Calculated properties

[r2SCAN] hafnium titanium lead nitride HfTiPbN (#187): bulk modulus = 131 GPa